Computed values

According to HSE06 + Boltzmann transport with a constant mean free path, LuZn3 (space group Pnma) (r2SCAN structure, axes b < a < c) (remark: the same calculation in r2SCAN missed its lab check) has an apparent carrier concentration from the magnitude of the mean Hall coefficient at 295 K of 2.78 ×10²² cm⁻³ and a μH/λ at 295 K (mean free path λ in nm) of 1.37 cm²/Vs.
According to HSE06 + Boltzmann transport with a constant mean free path, orthorhombic IrZr (space group Cmcm) (r²SCAN meta-GGA geometry, axes labelled b, c, a from longest to shortest) (remark: the same calculation in r2SCAN missed its lab check; so anisotropic that a polycrystal's value can lie far from the mean) has an apparent carrier concentration from the magnitude of the mean Hall coefficient at 295 K of 0.963 ×10²² cm⁻³ and a μH/λ at 295 K (mean free path λ in nm) of 3.51 cm²/Vs.
At the HSE06 + Boltzmann transport with a constant mean free path level, orthorhombic Cd2Ca (space group Imma) (structure optimized with r2SCAN, axes chosen so that c > b > a) (remark: the same calculation in r2SCAN missed its lab check) shows an apparent carrier concentration from the magnitude of the mean Hall coefficient at 295 K of 33.7 ×10²² cm⁻³ and a μH/λ at 295 K (mean free path λ in nm) of 0.128 cm²/Vs.
At the PBEsol + Boltzmann transport with a constant mean free path level, tetragonal RuLaGe (space group P4/nmm) (r2SCAN-optimized geometry) (remark: the same calculation in r2SCAN missed its lab check) shows an apparent carrier concentration from the magnitude of the mean Hall coefficient at 295 K of 3.30 ×10²² cm⁻³ and a μH/λ at 295 K (mean free path λ in nm) of 1.19 cm²/Vs.